First-principles data

crystal & symmetry & case & method & remark & formation energy [eV] \\
\hline
tetragonal Zn$_{3}$Al & I4/mmm & Vac$_{\mathrm{Al}}^{×}$ defect, 32-atom cell, Zn-rich & DFT (PBEsol) & - & 0.7 \\
monoclinic Pb$_{2}$CdSn$_{2}$S$_{5}$ & C2/m & Sn$_{\mathrm{Pb}}^{×}$ defect, 30-atom cell, from the pure elements & r2SCAN+rVV10 & - & 0.5 \\
UAsS & I4/mmm & neutral S vacancy, 30-atom cell, from the pure elements & DFT (PBEsol) & - & 4.5 \\
triclinic Pb$_{3}$CdSSe$_{3}$ & P1 & Se$_{\mathrm{S}}^{×}$ defect, 32-atom cell, from the pure elements & HSE06 hybrid DFT & doubtful: it includes the strain energy of another functional's geometry & -0.1 \\
Fe3Sn4 & C2/m & neutral Sn vacancy (site 1 of 2), 28-atom cell, Fe-rich & PET-OMat-S (machine-learned potential) & - & 2.0 \\
triclinic ordered Ga$_{0.125}$Al$_{0.875}$P$_{0.5}$As$_{0.5}$ & P1 & As$_{\mathrm{P}}^{×}$ defect (site 3 of 4), 32-atom cell, from the pure elements & HSE06 hybrid DFT & doubtful: it includes the strain energy of another functional's geometry & 0.2 \\
monoclinic ordered In$_{0.75}$Al$_{0.25}$P$_{0.25}$As$_{0.75}$ & Pm & In$_{\mathrm{i}}^{×}$ defect, 32-atom cell, from the pure elements & r2SCAN meta-GGA & - & 3.6 \\
trigonal La$_{3}$RhPt$_{2}$In$_{3}$ & P31m & Vac$_{\mathrm{In}}^{×}$ defect, 27-atom cell, from the pure elements & HSE06 hybrid DFT & doubtful: it includes the strain energy of another functional's geometry & 2.1 \\
tetragonal Li$_{2}$Cu$_{2}$TiS$_{4}$ & I$\bar{4}$2m & Vac$_{\mathrm{S}}^{×}$ defect, 36-atom cell, from the pure elements & vdW-DF-C09 & doubtful: it includes the strain energy of another functional's geometry & 4.2 \\
monoclinic Hf$_{6}$CN$_{5}$ & P2/m & C$_{\mathrm{N}}^{×}$ defect (site 3 of 3), 24-atom cell, from the pure elements & HSE06 hybrid DFT & doubtful: it includes the strain energy of another functional's geometry & 1.0 \\
trigonal AuCuInSn$_{3}$ & P3m1 & Vac$_{\mathrm{Cu}}^{×}$ defect (next to 2 In and 6 Sn), 36-atom cell, from the pure elements & PET-OMAD-S (machine-learned potential) & - & 0.1 \\
Ga8TeSe5S2 & Pm & neutral Te interstitial, 32-atom cell, from the pure elements & PET-MAD-S 1.6+D3(BJ) (machine-learned potential) & - & 2.2 \\
tetragonal Cr$_{8}$Rh & I4/mmm & N$_{\mathrm{i}}^{×}$ defect, 27-atom cell, Rh-rich & r2SCAN meta-GGA & - & -0.2 \\
monoclinic MgAu$_{6}$Zn$_{5}$ & C2/m & N$_{\mathrm{i}}^{×}$ defect, 24-atom cell, from the pure elements & DFT (PBEsol) & - & 2.1 \\
trigonal YF$_{3}$ & P$\bar{3}$c1 & Vac$_{\mathrm{F}}^{×}$ defect (next to 6 F and 3 Y), 24-atom cell, F-rich & HSE06 hybrid DFT & doubtful: it includes the strain energy of another functional's geometry & 6.4 \\
trigonal SrSnF$_{6}$ & P312 & Li$_{\mathrm{i}}^{×}$ defect, 24-atom cell, from the pure elements & vdW-DF2 & - & -3.2 \\